Simulation summary

At the r²SCAN level, rhombohedral Au3Ag2Sn [R32] shows a density of 14.01 g cm⁻³, an average distance from each atom to its closest neighbor of 2.926 Å, an a-axis lattice constant of 5.129 Å, a c-axis lattice parameter of 14.44 Å and an average distance from the Ag site to its 6 nearest neighbors of 2.947 Å.
According to r2SCAN+D3(BJ)-ATM, Ta2NbMo3C3 [P3m1] has an enthalpy of formation of -0.4 eV atom⁻¹.
According to HSE06, PbCd4SeTe4 [I4/mmm] (on the lattice of PbSn4SeTe4) has a DOS near E_F (about ±0.2 eV) of 0.275 states/eV per atom.
According to r²SCAN, hexagonal Ti4C2GeAl [P-6m2] has an enthalpy of formation of -0.9 eV atom⁻¹.
According to GAM, tetragonal AgInS2 (biaxially strained by -4.5% in the (001) plane) has an energy relative to the unstrained structure of 15.83 meV per atom and a mean biaxial stress (tension positive) of -2.146 GPa.
According to PBEsol, orthorhombic SrInAlTeSe3 [Aem2] has a theoretical E_g^dir of 1.382 eV.
At the r²SCAN level, beta-HgS [F-43m] (+2.4% shear strain between [110] and [001]) shows a lowest zone-center optical phonon frequency (negative if imaginary) of 155.2 cm⁻¹.
According to EAM (force field), hexagonal AgCu2Pt [P-6m2] has a lowest zone-center optical phonon frequency (negative if imaginary) of 40.02 cm⁻¹.